bare p(2x2) Si(100) slab with buckled Si–Si dimers, band of the N-C stretch of CH2 bonded to C and N (mixed with the N-C stretch of CH3 bonded to N; the higher in wavenumber of 2 such; 2 modes per cell) at the reacting site after the step Hf(NEtMe)4 → Hf(NEtMe)3* + NEtMe*, 1.2 nm² cell; PBEsol (remark: the product may have lower forms); harmonic wavenumber (intensity-weighted mean) 1187 cm-1